Calculated properties

formula; space group; system; method; remark; E_surf [J/m2]
(110) MoGaO₄ surface; I4₁md; 6.9 Å thick layer; r²SCAN; -; 1.1
(101̄0) TaCrAlC surface; P6₃mc; 10.3 Å thick layer; PET-OMat-S (machine-learned potential); -; 2.6
(100) ZrHgS₂ surface; C2/c; 6.2 Å thick layer; PBEsol; -; 0.4
(101̄0) La₃RhAl₃Ge₂ surface; P6̄2m; 12.5 Å thick layer; PET-OMat-S (machine-learned potential); -; 0.8
(010) MnSnSb₂O₈ surface; Cmmm; 10.2 Å thick layer; HSE06; "not the ground state; doubtful: it includes the strain energy of another functional's geometry"; 0.6
(110) Au₈Ge surface; I4/mmm; 6.2 Å thick layer; HSE06; doubtful: it includes the strain energy of another functional's geometry; 1.0
(001) K2NiF4-type Cs₂AgF₄ surface; I4/mmm; 14.4 Å thick layer; optPBE-vdW; doubtful: it includes the strain energy of another functional's geometry; 0.2
(001) Hf₂NiC surface; Cmcm; 6.7 Å thick layer; MACE-MPA-0 (machine-learned potential); -; 2.2
Al2V2O7; C2/c; (001) surface, 4.8 Å film; r²SCAN; -; 1.5
(101̄0) V₂GaC surface; P6₃/mmc; 12.6 Å thick layer; r²SCAN+SOC; doubtful: it includes the strain energy of another functional's geometry; 3.1
Sr2Pt2Pd2P3; I-4m2; (100) surface, 6.3 Å film; r²SCAN; -; 1.2
(100) Sc₂Pt₂Ga surface; Immm; 8.5 Å thick layer; PBEsol; -; 1.7
(100) Ag₂Al surface; C2/m; 4.9 Å thick layer; PBEsol; -; 1.2
(112̄0) Pb₃Se₂Te surface; P3̄m1; 6.6 Å thick layer; r²SCAN+rVV10; doubtful: it includes the strain energy of another functional's geometry; 0.7
(010) TaPt₂Se₃Te₃ surface; Cm; 7.7 Å thick layer; r²SCAN; -; 0.5
(112̄0) Nb₃WCN₃ surface; P3m1; 4.4 Å thick layer; HSE06; doubtful: it includes the strain energy of another functional's geometry; 3.5
Fe3Al2B2; Cmmm; (100) surface, 5.8 Å film; r²SCAN; doubtful; 2.6
In2Ga2N3As; R3m; (11-20) surface, 5.3 Å film; r²SCAN; -; 1.0
(010) Ti₂CoNiSi₂ surface; Pmc2₁; 13.8 Å thick layer; r²SCAN; -; 2.8
(112̄0) ZrMo₂SiC₄ surface; P3m1; 8.5 Å thick layer; r²SCAN; -; 2.1
(110) Ti₃IrO surface; Cmcm; 11.4 Å thick layer; PBEsol; doubtful: the cells may differ in a second way, such as a distortion that only some of them made, so their differences needn't come from the stated change; 2.3
(110) Mn₂PtPd surface; Pmmm; 6.6 Å thick layer; PBEsol; not the ground state; 1.6
PtCuGa4; P4/mmm; (101) surface, 10.1 Å film; HISS+SOC; doubtful: it includes the strain energy of another functional's geometry; 1.1
Ca3Pd2In3Ge; P-62m; (10-10) surface, 6.6 Å film; r²SCAN+D3(BJ)-ATM; -; 1.1